- MoTa₃ [Fm3̄m, No. 225]: Ziman's formula (on r2SCAN's electron-phonon coupling, with PBEsol's spin-orbit correction) rise of the phonon-limited resistivity with temperature at 300 K in r2SCAN, with any correction for spin-orbit coupling 0.357 % per K
- Bi₂AuRh [P3̄m1, No. 164]: Ziman's formula (on r2SCAN's electron-phonon coupling, with PBEsol's spin-orbit correction) rise of the phonon-limited resistivity with temperature at 300 K in r2SCAN, with any correction for spin-orbit coupling 0.342 % per K
- IrHf₆Sb₂ [P6̄2m, No. 189]: Ziman's formula (on r2SCAN's electron-phonon coupling, with PBEsol's spin-orbit correction) rise of the phonon-limited resistivity with temperature at 300 K in r2SCAN, with any correction for spin-orbit coupling 0.346 % per K
- Th₃C₂Br [P6₃/mmc, No. 194]: Ziman's formula (on r2SCAN's electron-phonon coupling, with PBEsol's spin-orbit correction) rise of the phonon-limited resistivity with temperature at 300 K in r2SCAN, with any correction for spin-orbit coupling 0.382 % per K
- MgAg6Sn [P4/mmm]: Ziman's formula (on r2SCAN's electron-phonon coupling, with PBEsol's spin-orbit correction) rise of the phonon-limited resistivity with temperature at 300 K in r2SCAN, with any correction for spin-orbit coupling 0.344 % per K
- MgPd2Sb [Fm-3m]: Ziman's formula (on r2SCAN's electron-phonon coupling, with PBEsol's spin-orbit correction) rise of the phonon-limited resistivity with temperature at 300 K in r2SCAN, with any correction for spin-orbit coupling 0.339 % per K
- InPt₂Y₂ [P4/mbm, No. 127]: Ziman's formula (on r2SCAN's electron-phonon coupling, with PBEsol's spin-orbit correction) rise of the phonon-limited resistivity with temperature at 300 K in r2SCAN, with any correction for spin-orbit coupling 0.344 % per K
- HfScN₂ [R3̄m, No. 166], spin-orbit: if heavy: Ziman's formula (on r2SCAN's electron-phonon coupling, with PBEsol's spin-orbit correction) rise of the phonon-limited resistivity with temperature at 300 K in r2SCAN, with any correction for spin-orbit coupling 0.476 % per K
- L12 Pt₃Ti [Pm3̄m, No. 221]: Ziman's formula (on r2SCAN's electron-phonon coupling, with PBEsol's spin-orbit correction) rise of the phonon-limited resistivity with temperature at 300 K in r2SCAN, with any correction for spin-orbit coupling 0.359 % per K
- InTe [Fm-3m], spin-orbit: if heavy: Ziman's formula (on r2SCAN's electron-phonon coupling, with PBEsol's spin-orbit correction) rise of the phonon-limited resistivity with temperature at 300 K in r2SCAN, with any correction for spin-orbit coupling 0.340 % per K
- Pb₃InZr₅ [P6₃/mcm, No. 193]: Ziman's formula (on r2SCAN's electron-phonon coupling, with PBEsol's spin-orbit correction) rise of the phonon-limited resistivity with temperature at 300 K in r2SCAN, with any correction for spin-orbit coupling 0.351 % per K
- MoWSi₄ [P4/mmm, No. 123]: Ziman's formula (on r2SCAN's electron-phonon coupling, with PBEsol's spin-orbit correction) rise of the phonon-limited resistivity with temperature at 300 K in r2SCAN, with any correction for spin-orbit coupling 0.421 % per K
- D03 WTa₃: Ziman's formula (on r2SCAN's electron-phonon coupling, with PBEsol's spin-orbit correction) rise of the phonon-limited resistivity with temperature at 300 K in r2SCAN, with any correction for spin-orbit coupling 0.355 % per K
- MgHf3N4 [I4/mmm], spin-orbit: if heavy: Ziman's formula (on r2SCAN's electron-phonon coupling, with PBEsol's spin-orbit correction) rise of the phonon-limited resistivity with temperature at 300 K in r2SCAN, with any correction for spin-orbit coupling 0.430 % per K
- SbTe₅ [P2/m, No. 10]: Ziman's formula (on r2SCAN's electron-phonon coupling, with PBEsol's spin-orbit correction) rise of the phonon-limited resistivity with temperature at 300 K in r2SCAN, with any correction for spin-orbit coupling 0.341 % per K
- GaZn₂Ta [P4/mmm, No. 123]: Ziman's formula (on r2SCAN's electron-phonon coupling, with PBEsol's spin-orbit correction) rise of the phonon-limited resistivity with temperature at 300 K in r2SCAN, with any correction for spin-orbit coupling 0.363 % per K
- Hf₄C₃O [Cmmm, No. 65]: Ziman's formula (on r2SCAN's electron-phonon coupling, with PBEsol's spin-orbit correction) rise of the phonon-limited resistivity with temperature at 300 K in r2SCAN, with any correction for spin-orbit coupling 0.456 % per K
- PaIr3 [Pm-3m]: Ziman's formula (on r2SCAN's electron-phonon coupling, with PBEsol's spin-orbit correction) rise of the phonon-limited resistivity with temperature at 300 K in r2SCAN, with any correction for spin-orbit coupling 0.353 % per K
- WV [Cmmm, No. 65]: Ziman's formula (on r2SCAN's electron-phonon coupling, with PBEsol's spin-orbit correction) rise of the phonon-limited resistivity with temperature at 300 K in r2SCAN, with any correction for spin-orbit coupling 0.390 % per K
- TlTh₂ [I4/mcm, No. 140]: Ziman's formula (on r2SCAN's electron-phonon coupling, with PBEsol's spin-orbit correction) rise of the phonon-limited resistivity with temperature at 300 K in r2SCAN, with any correction for spin-orbit coupling 0.339 % per K
- L12 Ir₃Sc [Pm3̄m, No. 221]: Ziman's formula (on r2SCAN's electron-phonon coupling, with PBEsol's spin-orbit correction) rise of the phonon-limited resistivity with temperature at 300 K in r2SCAN, with any correction for spin-orbit coupling 0.355 % per K
- WTa [Cmmm, No. 65]: Ziman's formula (on r2SCAN's electron-phonon coupling, with PBEsol's spin-orbit correction) rise of the phonon-limited resistivity with temperature at 300 K in r2SCAN, with any correction for spin-orbit coupling 0.361 % per K
- HgSb2 [P-3m1]: Ziman's formula (on r2SCAN's electron-phonon coupling, with PBEsol's spin-orbit correction) rise of the phonon-limited resistivity with temperature at 300 K in r2SCAN, with any correction for spin-orbit coupling 0.340 % per K
- Hf3ZrN4 [Pm-3m], spin-orbit: if heavy: Ziman's formula (on r2SCAN's electron-phonon coupling, with PBEsol's spin-orbit correction) rise of the phonon-limited resistivity with temperature at 300 K in r2SCAN, with any correction for spin-orbit coupling 0.406 % per K